Cu6TiNbS8 [P-4m2] was studied in r2SCAN, where its Cu 3d partial density of states at the Fermi level per eV per Cu atom equals 0.75, its Ti 3d partial density of states at the Fermi level per eV per Ti atom equals 0.32, its Nb 4d partial density of states at the Fermi level per eV per Nb atom equals 0.17 and its S 3p partial density of states at the Fermi level per eV per S atom equals 0.59.